First-principles data

Task: estimate the r²SCAN result for a native Hf interstitial (Hf_{i}) in monoclinic HfO2 (spin-polarized, total moment 1 μB at charge state +3 and 0 μB at charge state +2).
Answer: ΔQ (+3/+2) 3.01 amu^½ Å and largest single-atom relaxation between charge states +3 and +2 0.14 Å